## Ca3CoIn3Sn2 (P-62m, no. 189), neutral Sn-on-Ca antisite (Sn_{Ca}), 27-atom supercell
vdW-DF2 results
density of states within about 0.4 eV of the Fermi level: 0.425 states/eV per atom

## Sc2MnNiO6 (P21/c)
PBEsol+U results
remark: not the ground state
net magnetic moment: 0.50 μB per atom

## Sr2Cu3O5 (Cmmm, no. 65), Lu substitutional on Sr (Lu_{Sr}), 1/8 substitution
BLYP results
density of states within about 0.4 eV of the Fermi level: 0.257 states/eV per atom

## 1T'-WTe2 (P21/m, no. 11)
rVV10 results
density of states within about 0.4 eV of the Fermi level: 0.286 states/eV per atom

## BaLa2Se3(10-10) slab (P-3m1, no. 164), film thickness 3.8 Å
hybrid DFT (HSE06) results
remark: doubtful: it includes the strain energy of another functional's geometry
surface energy: 0.96 J/m²

## ZnCdSn2As3Sb (P1, no. 1)
DFT (PBEsol) results
volume: 28.0 Å³ per atom

## WMoGeSi3 (P4/mmm), neutral Ge vacancy, 48-atom cell
DFT (r2SCAN) results
mean outward shift of the defect site's first shell of neighbours: -0.052 Å
largest shift of a host atom: 0.152 Å

## Pd6Cu2Ge (C2/m, no. 12), As substitutional on Ge (As_{Ge}), 1/4 substitution
SG4 results
density of states within about 0.4 eV of the Fermi level: 0.610 states/eV per atom

## Pt2B (P63/mmc, no. 194), F substitutional on B (F_{B}), 1/8 substitution
r2SCAN+D3(BJ) results
density of states within about 0.4 eV of the Fermi level: 0.422 states/eV per atom

## Pt3Al (P4/mbm), Sc substituting for Al, 1 in 8
mBEEF results
density of states within about 0.4 eV of the Fermi level: 0.543 states/eV per atom

## Ta6CoSn2 (P31m), neutral H interstitial, 27-atom cell, from the pure elements
SG4 results
remark: doubtful: it includes the strain energy of another functional's geometry
formation energy: -0.19 eV

## Hf5C4N (Immm), (010) surface, 9.2 Å film
optB88-vdW results
work function: 3.81 eV

## RuRh2Ga3 (P-3m1)
DFT (r2SCAN) results
density of states within about 0.4 eV of the Fermi level: 0.236 states/eV per atom

## V4W3Cr (P4/mmm, no. 123)
DFT (PBEsol) results
density of states within about 0.2 eV of the Fermi level: 0.848 states/eV per atom

## Cu2SbTe3 (Cc), Co substituting for Cu (site 1 of 2), 1 in 12
r2SCAN+rVV10 results
remark: doubtful: it includes the strain energy of another functional's geometry
substitution energy: 0.64 eV

## Pd7Al3(110) slab (C2/m, no. 12), film thickness 7.7 Å
r2SCAN+D3(BJ) results
work function: 4.52 eV